First-principles data

Task: estimate the EAM (force field) result for Cu2NiAg (F-43m) (remark: without LO-TO splitting).
Answer: maximum zone-center phonon frequency (no LO-TO splitting) 213 cm-1

Task: estimate the DFT (PBEsol) result for SrBiO2I (Cmcm, #63) (+0.5% biaxial strain in the (010) plane) (remark: without LO-TO splitting).
Answer: maximum zone-center phonon frequency (no LO-TO splitting) 518 cm-1